Computed values

With an optimally tuned hybrid with spin-orbit coupling, we obtain for YCu3S3 (space group R-3) a calculated band gap Eg of 2.32 eV. Measurements on YCu3S3 (trigonal, P-3) find a band gap of 1.78 eV (conductivity).